Calculated properties

HSE06+D3(BJ) run on V_O near the a-SiO2/1L-MoS2 interface, 5.5 Å into the amorphous SiO2 from interface 2, at a site bonded to 2 Si (remark: one site in one model; a metastable level; not converged with the cell's size; this method missed its lab check) finished: energy separation from the monolayer MoS2 VBM up to the (+2/+1) transition level = 0.00 eV, (+2/+1) thermodynamic charge transition level referenced to the conduction-band minimum of monolayer MoS2, positive downward = 2.12 eV, (+2/+1) charge transition level above the a-SiO2 VBM = 2.74 eV, thermodynamic transition level (+2/+1), energy below the conduction band minimum of amorphous SiO2 = 4.73 eV